PBEsol on HSE06 geometries predicts that interstitial Fe (Feᵢ) in m-HfO₂ (charge +1, spin 3/2, about Ci symmetry, nucleus: Fe with 4 O at 2.01 to 2.04 Å and 2 Hf at 2.48 Å, part of the defect and with the most spin) has a net spin on the atom (in its Voronoi cell) of 2.797 electrons. scalar-relativistic PBE0 gives a single gas-phase pair of neutral Cr and Hg atoms (state: lowest found, energy reference: free atoms) (remark: not checked against measurements) an interaction energy (1.3 Å apart) of 51.39 eV, an interaction energy (1.4 Å apart) of 34.84 eV, an interaction energy (1.5 Å apart) of 23.88 eV, an interaction energy (1.6 Å apart) of 16.30 eV, an interaction energy (1.8 Å apart) of 7.266 eV and an interaction energy (2 Å apart) of 3.046 eV. r2SCAN+rVV10//rev-vdW-DF2 gives solid SiBr4 (molecular crystal, space group P21/c, 4 formula units per primitive cell) (remark: the same calculation in rev-vdW-DF2 missed its lab check on differences between like compounds) a static sublimation energy (no vibrations) of 58.5 kJ/mol and a sublimation enthalpy at 298 K of 53.7 kJ/mol. optB88-vdW//rev-vdW-DF2 predicts that *SiCl₂F → *SiClF + *Cl on C54-TiSi₂(111) (Si-terminated) (remark: the same calculation in rev-vdW-DF2 missed its lab check; the saddle has no imaginary mode on a rigid slab) has an activation barrier from the adsorbed reactant of 0.25 eV. TASK gives interstitial H atom in the vicinity of the a-HfO₂/a-SiO₂ interface (distance to interface 2 = 0.4 Å, in a-SiO₂, CN(O) = 1 at q = +1, CN(Si) = 1 at q = -1) (remark: one site in one model; a metastable level in HSE06; the H stays a proton, with its electrons on the stack's own atoms; the same calculation in HSE06 missed its lab check) a transition level above valence band of amorphous HfO2 (+1/0) of 4.47 eV. detailed balance with unit sticking on RPBE//rev-vdW-DF2 predicts that cyclo[C(CH2CH3)CH2CH2CHCHCH] adsorbed on Mo(111) (remark: the same calculation in rev-vdW-DF2 missed its lab check on binding energies) has a log10 of the desorption rate constant in s⁻¹ (200 °C) of 10.4, a log10 of the desorption rate constant in s⁻¹ (300 °C) of 11.9 and a log10 of the desorption rate constant in s⁻¹ (400 °C) of 12.8. r2SCAN+rVV10 predicts that the etch step (*O)3Si(OH) + HF(g) → (*O)3SiF + H2O(g) (HF replacing OH) on amorphous SiO₂ with 1.4 × 10¹⁴ free OH groups/cm² (initial d(Si-O) = 1.62, 1.64, 1.64, 1.66 Å at the reacting Si, 1.62 Å bond broken, cell area 1.45 nm²) (remark: one patch of a glass that a learned potential made; one site of one small amorphous model; the surface is metastable, as it has a lower form) has a zero-point correction to the adsorption energy before reaction of 0.09 eV. r2SCAN molecular dynamics gives one impact of a neutral 25 eV Cl atom on bare W(110) slab (normal incidence, aimed 0.1 Å from the topmost W atom, impact parameters 0.10 Å to top-layer W and 1.48 Å to W lying 2.1 Å below the top, slab temperature 0 K) (remark: not checked against measurements; one trajectory, not a mean) a number of the slab's bonds left broken of 0.00.